Compound	Space group	System	Method	Remark	Result	expt.
ordered GaP0.5As0.5	Pmc21	-	B3LYP	-	calculated band gap Eg 2.21 eV	GaP0.5As0.5 (alloy, F-43m): band gap 2.05 eV
Fe-Pt-Pd-Ni compound Fe3Pt3Pd2Ni4	Pmm2	-	GGA-PBE	-	average DOS within approximately ±0.4 eV of the Fermi level 0.972 states/eV per atom; electron spin polarization in an energy window around EF -52.10 %; largest atomic spin magnetic moment 3.155 μ_B	-
titanium palladium silicide TiPdSi2	Pmn21	(100)-oriented surface, 7.8 Å film	r2SCAN meta-GGA	-	average DOS within approximately ±0.2 eV of the Fermi level 0.406 states/eV per atom	-
rock-salt CaSe	Fm-3m	(110) surface, 10.5 Å film	GGA-PBEsol	-	specific surface energy 0.89 J/m2	-
tantalum niobium carbide TaNbC	P3m1	neutral native Ta interstitial (Ta_{i}), 27-atom cell, from the pure elements	PET-OMat-S (machine-learned potential)	-	defect formation enthalpy ΔHf 7.81 eV	-
Mg3Ru2	P4132	(001) surface, 5.2 Å film	PET-OMAD-S (machine-learned potential)	-	specific surface energy 1.47 J/m2	-
titanium monosilicide	Cmmm	(010)-oriented surface, 10.5 Å film	vdW-DF-cx	doubtful: it includes the strain energy of another functional's geometry	specific surface energy 1.54 J/m2	-
indium gallium aluminum nitride In2GaAl3N6	Cm	Hg substitutional on Al (Hg_{Al}) (site 3 of 3), 16.7% Hg	GGA-PBEsol	doubtful	net spin magnetization integrated over the cell 0.097 μ_B; largest atomic spin magnetic moment 0.020 μ_B	-